DFT-LDA predicts that yttrium scandium aluminum nitride (Y₃Sc₂AlN₆) (P3m1, #156) (ordered P3m1 structure with 7% unlike-atom pairs) (remark: doubtful: it includes the strain energy of another functional's geometry) has an energy relative to the P3m1 order with 29% unlike pairs of 13.81 meV/atom.